DFT results

Cd1 I4 Pb1 (P3m1); r2SCAN+rVV10; volume per atom 38.8 Å³/atom